1. the gas-phase dissociation HfCl4(AsH3) → HfCl3(AsH3) + Cl: ωB97M-V//ωB97X-D3(BJ) (remark: not checked against measurements) 0 K bond dissociation energy 5.12 eV
2. gas-phase dissociation c-C4F7 → c-C4F6 + F, parent molecule: heptafluorocyclobutyl radical: r2SCAN-D4//ωB97X-D3(BJ) (remark: not checked against measurements) 0 K bond dissociation energy 2.50 eV
3. bond scission in a free Mo(CO)5(N2) molecule to form Mo(CO)4(N2) and CO: ωB97M-V//ωB97X-D3(BJ) (remark: not checked against measurements) 0 K bond dissociation energy 1.52 eV
4. splitting of a free MoSF4 molecule into neutral MoSF3 and F fragments: CCSD(T)//ωB97X-D3(BJ) (remark: not checked against measurements; some of this molecule's thresholds have a large triples correction) 0 K bond dissociation energy 4.46 eV
5. gas-phase dissociation InMePh → InPh + CH3: PBE0-D3(BJ)//ωB97X-D3(BJ) (remark: not checked against measurements) 0 K bond dissociation energy 1.07 eV
6. splitting of a free IrHCl2 molecule into neutral IrHCl and Cl fragments: r2SCAN-D4//ωB97X-D3(BJ) (remark: not checked against measurements) 0 K bond dissociation energy 4.12 eV
7. gas-phase dissociation AlMe2(nBu) → AlMe(nBu) + CH3: r2SCAN-D4//ωB97X-D3(BJ) (remark: not checked against measurements) 0 K bond dissociation energy 3.26 eV
8. splitting of a free FCN molecule into neutral CF and N fragments, parent molecule: cyanogen fluoride: PBE0-D3(BJ)//ωB97X-D3(BJ) (remark: not checked against measurements) 0 K bond dissociation energy 7.27 eV
9. splitting of a free POF3 molecule into neutral PF3 and O fragments: CCSD(T)//ωB97X-D3(BJ) (remark: not checked against measurements) 0 K bond dissociation energy 5.58 eV
10. gas-phase dissociation InMeI2 → InMeI + I: ωB97M-V//ωB97X-D3(BJ) (remark: not checked against measurements) 0 K bond dissociation energy 2.78 eV
11. gas-phase dissociation Al(iBu)2 → Al(iBu) + iBu: CCSD(T)//ωB97X-D3(BJ) (remark: not checked against measurements) 0 K bond dissociation energy 1.76 eV
12. splitting of a free InCl2(NH2) molecule into neutral InCl(NH2) and Cl fragments: ωB97M-V//ωB97X-D3(BJ) (remark: not checked against measurements) 0 K bond dissociation energy 3.88 eV
13. gas-phase dissociation AsPhCl2 → AsCl2 + Ph: B2GP-PLYP-D3(BJ)//ωB97X-D3(BJ) (remark: not checked against measurements) 0 K bond dissociation energy 3.17 eV
14. splitting of a free CHF2Cl molecule into neutral CHFCl and F fragments: B2GP-PLYP-D3(BJ)//ωB97X-D3(BJ) (remark: not checked against measurements) 0 K bond dissociation energy 4.94 eV
15. splitting of a free C2F5Br molecule into neutral CF2BrCF2 and F fragments, parent molecule: bromopentafluoroethane: B2GP-PLYP-D3(BJ)//ωB97X-D3(BJ) (remark: not checked against measurements) 0 K bond dissociation energy 5.15 eV
16. gas-phase dissociation TeEtF → TeEt + F: CCSD(T)//ωB97X-D3(BJ) (remark: not checked against measurements) 0 K bond dissociation energy 3.61 eV